Calculated properties

PBEsol gives Ga5 In1 P4 Sb2 (Pmm2, no. 25) (remark: doubtful: the gap is so narrow that the bands may be inverted) a me* of 0.05 m_e.
r2SCAN predicts that Al2 As3 Ga2 N1 (P4̄m2, no. 115) ((001) plane strained biaxially by +2.25%, remaining dimensions unchanged) has a median photon energy hν for optical transitions of 4.674 eV, a strain energy per atom of 12.02 meV/atom and a mean in-plane stress σ∥ (positive = tensile) of 4.215 GPa.
RPA@r2SCAN predicts that C4 V2 W1 Zr1 (C2/m, no. 12) has a ΔHf of -0.43 eV atom⁻¹.
PBEsol predicts that Al4 Cr1 Fe5 (P4/mmm, no. 123) (+0.75% uniaxial deformation along [001]) has an average transverse strain of -0.240 %.
r2SCAN predicts that Ca1 Ge1 Ni2 Si1 (P4/nmm, no. 129) (fixed CaPt₂GeSi cell) has an electronic density of states near the Fermi level (within about 0.2 eV) of 0.579 states/eV per atom.
PBEsol+D3(BJ) gives Ag1 P1 Se1 Te1 (R3m, no. 160) (remark: doubtful: it includes the strain energy of another functional's geometry) a ΔHf of 0.23 eV atom⁻¹.
RPA@r2SCAN gives N2 O1 Ta1 Y1 (Fmmm, no. 69) (remark: doubtful: it includes the strain energy of another functional's geometry) a ΔHf of -2.03 eV atom⁻¹.
PBEsol+DMFT gives Cu2CrBr6 (R3) (on the lattice of Cu2CrCl6) a largest long-lived d-shell local moment in the paramagnetic state of 2.298 Bohr magnetons and a highest instantaneous on-site magnetic moment of the d electrons of 2.633 Bohr magnetons.